We ran DFT (PBEsol) on Ta at the fcc Cu Σ5 (210)[001] symmetric tilt GB (solute concentration at the boundary of 1 atom/0.86 nm²) (remark: the same calculation in r2SCAN missed its lab check) and found that its minimum segregation energy over all sites, relative to a substitutional site in bulk Cu (negative if bound) is -0.57 eV.